DFT results

Calculations on the Cd2HgZn2S5(11-20) surface (R3m, #160) (8.0 Å film) with r2SCAN yield an average nearest-neighbor distance ⟨d_NN⟩ of 2.385 Å, a separation of the film's two opposite outermost atomic planes of 6.819 Å and a shortest nearest-neighbor distance of 2.253 Å.
Calculations on the Hf2Ti2CN3(11-20) surface (R-3m, #166) (6.3 Å film) with PBE yield an average nearest-neighbor distance ⟨d_NN⟩ of 2.083 Å, a separation of the film's two opposite outermost atomic planes of 4.739 Å and a shortest nearest-neighbor distance of 1.997 Å.
With PBEsol, we obtain for the (100) surface of HfCoNiSi2 (I-4m2) (3.7 Å film) an average nearest-neighbor distance ⟨d_NN⟩ of 2.242 Å, a separation of the film's two opposite outermost atomic planes of 2.978 Å and a shortest nearest-neighbor distance of 2.189 Å.
Calculations on a (010) slab of Nb2O5 (niobia) (Pmmn, #59) (12.9 Å film) with PBEsol yield an average nearest-neighbor distance ⟨d_NN⟩ of 1.864 Å, a separation of the film's two opposite outermost atomic planes of 10.97 Å and a shortest nearest-neighbor distance of 1.788 Å.
With PBEsol, we obtain for the SrLa(11-20) surface (P-6m2, #187) (9.6 Å film) an average nearest-neighbor distance ⟨d_NN⟩ of 3.592 Å, a separation of the film's two opposite outermost atomic planes of 8.509 Å and a shortest nearest-neighbor distance of 3.324 Å.
Calculations on a sheet of CuC2N2S2 (P-1) (2 layers) with PBE+D3(BJ) (remark: not the ground state) yield an average nearest-neighbor distance ⟨d_NN⟩ of 1.406 Å, an out-of-plane distance between the outermost atoms of 9.416 Å and an average layer-to-layer distance of 5.957 Å.
Calculations on the HfNbN2(001) surface (Pmmn, #59) (5.3 Å film) with PBEsol yield an average nearest-neighbor distance ⟨d_NN⟩ of 2.144 Å, a separation of the film's two opposite outermost atomic planes of 3.898 Å and a shortest nearest-neighbor distance of 2.135 Å.
With PBEsol, we obtain for the PtGeO3(010) surface (Cc, #9) (17.6 Å film) an average nearest-neighbor distance ⟨d_NN⟩ of 1.900 Å, a separation of the film's two opposite outermost atomic planes of 16.26 Å and a shortest nearest-neighbor distance of 1.817 Å.
With LDA, we obtain for the La2YScO6(010) surface (Cm, #8) (7.5 Å film) an average nearest-neighbor distance ⟨d_NN⟩ of 2.101 Å, a separation of the film's two opposite outermost atomic planes of 6.296 Å and a shortest nearest-neighbor distance of 1.938 Å.
With r2SCAN+D3(BJ), we obtain for a sheet of MoReS3Se (Pm, #6) (3 layers) an average nearest-neighbor distance ⟨d_NN⟩ of 2.400 Å, an out-of-plane distance between the outermost atoms of 15.89 Å and an average layer-to-layer distance of 6.260 Å.
Calculations on Au4PbGe (I-4m2) with r2SCAN (remark: doubtful: the k-mesh, or the interpolation on it, may be too coarse) yield an average nearest-neighbor distance ⟨d_NN⟩ of 2.934 Å.
With PBE, we obtain for a (11-20) slab of ZnGeN2 (zinc germanium nitride) (R3m, #160) (4.8 Å film) an average nearest-neighbor distance ⟨d_NN⟩ of 1.842 Å, a separation of the film's two opposite outermost atomic planes of 3.650 Å and a shortest nearest-neighbor distance of 1.758 Å.